Calculated properties

When the gas-phase dissociative electron attachment e⁻ + MoO(Me-amd) → Mo(Me-amd)⁻ + O (Me-amd: N,N'-dimethylacetamidinato) is calculated with CCSD(T)//ωB97X-D3(BJ) (remark: not checked against measurements; some of this molecule's thresholds have a large triples correction; a ground state's spin is unsure), the thermochemical threshold energy at 0 K is 6.76 eV.
We ran ωB97M-V//ωB97X-D3(BJ) on the gas-phase reaction e + VO(NH₂)₃ → NH₂⁺ + VO(NH₂)₂ + 2e (remark: not checked against measurements; unsure, as CCSD(T) disagrees) and found that its thermochemical threshold energy at 0 K is 14.02 eV.
We ran r2SCAN-D4//ωB97X-D3(BJ) on the reaction HfF₄(NH₃)(g) + e⁻ → HfF₃(NH₃)⁺(g) + F(g) + 2e⁻ (remark: not checked against measurements) and found that its thermochemical threshold energy at 0 K is 12.86 eV.
We ran PBE0-D3(BJ)//ωB97X-D3(BJ) on the gas-phase dissociative ionization e⁻ + Mo(iPrCp)H → MoH⁺ + iPrCp + 2 e⁻ (remark: not checked against measurements; a ground state's spin is unsure) and found that its thermochemical threshold energy at 0 K is 10.65 eV.
We ran CCSD(T)//ωB97X-D3(BJ) on the gas-phase dissociative electron attachment e⁻ + InH(NMe2) → InH + NMe2⁻ (remark: not checked against measurements) and found that its thermochemical threshold energy at 0 K is 0.59 eV.
We ran B2GP-PLYP-D3(BJ)//ωB97X-D3(BJ) on the gas-phase dissociative electron attachment e⁻ + Mg(tBu)Cl → Mg(tBu) + Cl⁻ (remark: not checked against measurements) and found that its thermochemical threshold energy at 0 K is 1.23 eV.
We ran CCSD(T)//ωB97X-D3(BJ) on the gas-phase ion-pair dissociation e⁻ + CCl₂Br → CClBr⁺ + Cl⁻ + e⁻ (remark: not checked against measurements) and found that its thermochemical threshold energy at 0 K is 8.31 eV.
We ran PBE0-D3(BJ)//ωB97X-D3(BJ) on electron-impact ion-pair formation from gas-phase AlH₂(NiPr₂) yielding AlH₂⁻ and rearranged NiPr₂⁺ (remark: not checked against measurements) and found that its thermochemical threshold energy at 0 K is 7.93 eV.
When the gas-phase dissociative ionization e⁻ + SiMe(OEt)2 → SiMe(OEt)⁺ + OEt + 2 e⁻ is calculated with CCSD(T)//ωB97X-D3(BJ) (remark: not checked against measurements; a structure keeps a stray imaginary mode), the thermochemical threshold energy at 0 K is 11.24 eV.
When dissociative electron attachment to gas-phase HfCl₃(OH) forming OH⁻ and HfCl₃ is calculated with B2GP-PLYP-D3(BJ)//ωB97X-D3(BJ) (remark: not checked against measurements), the thermochemical threshold energy at 0 K is 4.07 eV.
When the gas-phase ion-pair formation e⁻ + InBr3(py) → InBr3⁻ + pyridine⁺ + e⁻ (py: pyridine) is calculated with B2GP-PLYP-D3(BJ)//ωB97X-D3(BJ) (remark: not checked against measurements), the thermochemical threshold energy at 0 K is 8.13 eV.
When the gas-phase dissociative ionization e⁻ + RuCp(CO)2 → Ru(CO)2 + Cp⁺ + 2 e⁻ is calculated with r2SCAN-D4//ωB97X-D3(BJ) (remark: not checked against measurements), the thermochemical threshold energy at 0 K is 12.23 eV.